First-principles data

Formula	System	Functional	Remark	Energy difference from the wurtzite phase, E − E_wurtzite [meV per formula unit]
silicon-doped zinc blende Al0.67Sc0.33N, 18.8% of cation sites, with vacancy compensation on 6.25% of cation sites	zero external stress, random alloy modelled by one Al20Sc16Si9N48 SQS	HSE06 on r²SCAN+rVV10 geometries	not checked against measurements	95.1